First-principles data

Within r2SCAN ΔSCF on r2SCAN+rVV10 geometries, a C atom (in C3H7Cl2HfO; bonded to 3 H and C; one of 2 alike) of the adsorbed product of the step O-HfCl3* + iPrOH → O-HfCl2(OiPr)* + HCl (earlier: HfCl4 binds at O-H and loses Cl as HCl) on OH-terminated α-cristobalite SiO2(101) bearing 4.9 single Si–OH groups per square nanometer (adsorbed at a surface density of 0.61 × 10¹⁴ per cm²) (remark: not checked against measurements; the product may have lower forms) is found to have a core-level C 1s binding-energy shift (relative to C bonded to 3 H and C in gaseous iPrOH) of -0.56 eV, an initial-state part of the C 1s shift (relative to C bonded to 3 H and C in gaseous iPrOH) of 0.35 eV and a final-state (screening) part of the C 1s shift (relative to C bonded to 3 H and C in gaseous iPrOH) of -0.91 eV.